clean Mo(110) surface, surface Mo atom (bonded to 10 Mo, and to O of the adsorbate; 0.1 Å above the adsorbate-free surface's top heavy atom; one of 3 alike) beside intact adsorbed Hf(OiPr)4, coverage 0.65 per nm² / PBEsol ΔSCF on r2SCAN+rVV10 geometries (remark: its lab check passed, but had no case like this) / Mo 3d5/2 core-level binding energy relative to E_F (calibrated against one experimental peak): 227.89 eV / binding energy offset of the molybdenum 3d5/2 photoemission peak from the substrate's own peak: -0.01 eV
hydroxylated (-111) surface of monoclinic HfO2 (2.3 terminal OH/nm², 2.3 bridging OH/nm², 2.3 H2O/nm²), Mo atom (bonded to 6 C) of intact adsorbed Mo(CO)6, coverage 0.76 per nm² / r2SCAN ΔSCF on r2SCAN+rVV10 geometries (remark: its lab check passed, but had no case like this; its calibration, in a metal, may not carry over; less sure for a transition metal in a compound) / Mo 3d5/2 BE (vs. E_vac of the adsorbate-free surface, one-point calibration to experiment): 234.39 eV
bare Ir(111), Mo atom (in Cl3Mo; bonded to 3 Cl, and to 3 Ir of the surface) of the adsorbed product of the step MoCl4* → MoCl3* + Cl* (earlier: MoCl5 dissociates at its bond to Cl), coverage 0.98 per nm² / PBEsol ΔSCF on r2SCAN+rVV10 geometries (remark: its lab check passed, but had no case like this; its calibration, in a metal, may not carry over; the product may have lower forms; less sure for a transition metal in a compound) / Mo 3d5/2 core-level binding energy relative to E_F (calibrated against one experimental peak): 228.57 eV
bare θ-TaN(0001), ending in Ta, Mo atom (in Cl2Mo; bonded to 2 Cl, and to 3 Ta of the surface) of reacted MoCl5 (split into Cl2Mo (on Ta) and 3 × Cl (on Ta)), coverage 1.12 per nm² / PBEsol ΔSCF on r2SCAN+rVV10 geometries (remark: its lab check passed, but had no case like this; the surface is metastable, as it has a lower form; its calibration, in a metal, may not carry over; other products may be lower; less sure for a transition metal in a compound) / Mo 3d5/2 core-level binding energy relative to E_F (calibrated against one experimental peak): 227.26 eV
clean (101)-oriented anatase-type TiO2 surface, Mo atom (bonded to O and 4 Cl, and to O of the surface) of intact adsorbed MoOCl4, coverage 0.86 per nm² / HSE06 ΔSCF on r2SCAN+rVV10 geometries (remark: its lab check passed, but had no case like this; partly dissociated, with a bond stretched by over 18%; its calibration, in a metal, may not carry over; at best metastable, as a reacted form is lower; less sure, as electrons probably drifted into a level that the hole pulls down; functionals disagree widely; less sure for a transition metal in a compound) / Mo 3d5/2 BE (vs. E_vac of the adsorbate-free surface, one-point calibration to experiment): 239.22 eV
bare Si(100) p(2×2) surface with tilted dimers, Mo atom (in Cl3Mo; bonded to 3 Cl, and to 3 Si of the surface) of reacted MoCl5 (split into Cl3Mo (on Si) and 2 × Cl (on Si)), coverage 0.85 per nm² / PBEsol ΔSCF on r2SCAN+rVV10 geometries (remark: its lab check passed, but had no case like this; its calibration, in a metal, may not carry over; other products may be lower; about the mean of a spin-split line; less sure for a transition metal in a compound) / Mo 3d5/2 BE (vs. E_vac of the adsorbate-free surface, one-point calibration to experiment): 233.09 eV